First-principles data

According to HLE17, zinc sulfide (No. 63) has a theoretical band gap of 1.4 eV. Measurements on ZnS (phase not stated) find a band gap of 3.6 eV (bulk).
According to SevenNet-0 (machine-learned potential), AlMo8 (No. 12) has a lowest optical phonon at the zone centre (negative if imaginary) of 63.79 cm⁻¹.
According to SevenNet-0 (machine-learned potential), AsCl6Ga (No. 148) has an elastic constant C44 of 20.53 GPa, a Poisson's ratio (Hill average) of 0.227, a longitudinal speed of sound in a polycrystal of 4.006 km/s, a transverse speed of sound in a polycrystal of 2.382 km/s and an elastic Debye temperature of 268.6 K.
At the HSE06+D3(BJ) level, SeTeZr (No. 12) (-1.6% strain applied along the [010] axis) shows a theoretical band gap of 0.0 eV.
According to HSE06+D3, C16H11IO (No. 1) has a volume of 11 Å³ per atom.
At the HISS level, Al4Ga4SSe7 (No. 156) (+4.5% biaxial strain in (0001), no Poisson relaxation) shows a theoretical smallest direct gap of 1.372 eV.
According to PET-OMAD-S (machine-learned potential), HgMg2Zn2SeTe4 (Cm) (-1% biaxial strain in the (010) plane) has an energy relative to the unstrained cell of 1.311 meV/atom and a mean in-plane stress, positive in tension of -0.703 GPa.
According to HSEsol, GeMn16Sn (No. 12) has a volume of 11 Å³ per atom.
At the PET-MAD-S 1.6 (machine-learned potential) level, C2GeSiSn4 (No. 6) (at 4 gigapascals) shows a volume of 21 Å³ per atom.
According to HSE06+D3(BJ), NbSeTa (No. 99) has a theoretical band gap of 0.0 eV.
At the vdW-DF2 level, TaCo3B2 (P6/mmm) shows a density of states within about 0.2 eV of the Fermi level of 0.492 states/eV per atom.
At the BLYP level, PbAu2SiSe4 (I222) (on the lattice of BaAu2SiSe4) shows a theoretical band gap of 0.7 eV.